DFT results

* LiBiO₃ (R3): DFT (PBEsol) energy relative to the ordered R3c structure 139.6 meV atom⁻¹
* LiNbO₃ (R3), R3 order with 71% unlike pairs: DFT (PBE) (remark: doubtful: it includes the strain energy of another functional's geometry) energy relative to the ordered R3c structure 80.65 meV atom⁻¹
* AgNbS3 (R3), R3 order with 75% unlike pairs: MACE-MPA-0 (machine-learned potential) energy relative to the ordered R3c structure -40.84 meV atom⁻¹
* ScAlO₃ (R3), R3 order with 50% unlike pairs: HSEsol (remark: doubtful: it includes the strain energy of another functional's geometry) energy relative to the ordered R3c structure 40.23 meV atom⁻¹
* GaAlO₃ (R32), R32 order with 88% unlike pairs: DFT (PBEsol) energy relative to the ordered R3c structure 9.400 meV atom⁻¹